Calculated properties

compound, functional, remark, Ir–Cl bond length in the adsorbate [Å]
"surface-bound IrCl(CO)3 on IrSi (011) in the b < a < c axis setting, Si-terminated", rev-vdW-DF2, "some starts fell apart, so it may be short-lived", 2.73